Pd₄In₃ (R-3) by DFT-PBEsol -> formation energy from the elements -0.53 eV/atom